crystal & symmetry & functional & result \\
\hline
ordered YGe$_{0.5}$Si$_{0.5}$ & Amm2, orthorhombic & r²SCAN & avg. Bader charge (Y) 1.52 e; avg. Bader charge (Ge) -1.56 e; avg. Bader charge (Si) -1.49 e \\
cubic NaWO$_3$ & - & r2SCAN+U & L* (CIELAB colour) 85; a* value -10; yellowness (b*) 67; C*$_{ab}$ 68 \\